Within SevenNet-l3i5 (machine-learned potential), Ti3NbCN3 (space group P4mm) is found to have a G_H of 147.7 GPa, a VRH Young's modulus of 379.5 GPa, an elastic modulus C11 of 468.5 GPa, an elastic modulus C12 of 228.6 GPa, an elastic modulus C13 of 168.7 GPa and an elastic modulus C33 of 579.7 GPa.
YB2C2 (space group P4/mbm) was studied in DFT-r2SCAN, where its E_form equals -0.59 eV/atom.
Within DFT (LDA), wolframite-type InTaO4 (on the lattice of YTaO4) is found to have a calculated minimum direct energy gap of 3.330 eV.
rock-salt HfN (space group Fm-3m) (+3% biaxial strain in the (001) plane, other dimensions held) was studied in SevenNet-0 (machine-learned potential) (remark: without LO-TO splitting), where its ω_max(Γ) equals 339 cm⁻¹.